First-principles data

## wurtzite AlN, (21-30) slab
r2SCAN+rVV10 results
surface energy γ: 2.7 J m-2

## hexagonal Li2O2 in P63/mmc, (0001) surface
r2SCAN+rVV10 results
surface energy γ: 1.1 J m-2

## InSbTe3 in P21/m, (001) surface
r2SCAN+rVV10 results
surface energy γ: 0.2 J m-2

## SrMg5P4 in P-3m1, (10-12) slab
r2SCAN+rVV10 results
surface energy γ: 0.7 J m-2

## Ca2Pt12Si7 in P-3, (10-11) slab
r²SCAN results
surface energy γ: 1.3 J m-2

## monoclinic LaBO3, (11-1) slab
r²SCAN results
surface energy γ: 0.6 J m-2

## Ti4Ni4Ge7 in I4/mmm, (310) slab, no spin
GGA-PBEsol results
surface energy γ: 1.8 J m-2

## Ti2CuSi4 in Cmcm, (151) slab
r²SCAN results
surface energy γ: 1.8 J m-2

## C4N4S3 in P21/m, (10-1) slab
r2SCAN+rVV10 results
surface energy γ: 0.1 J m-2

## AgCd2GaS4 in Pmn21, (100) slab
r2SCAN+rVV10 results
surface energy γ: 0.6 J m-2

## BaY2F8 in I222, (013) slab
r²SCAN results
surface energy γ: 0.4 J m-2

## CaRh2O4 in Pnma, (302) surface
r2SCAN+rVV10 results
surface energy γ: 2.1 J m-2

## DyGaO3 in Pnma, (120) slab
r2SCAN+U results
surface energy γ: 1.6 J m-2

## InSbSe2 in R-3m, (01-15) slab
r2SCAN+rVV10 results
remark: perhaps lowered by a distortion
surface energy γ: 0.3 J m-2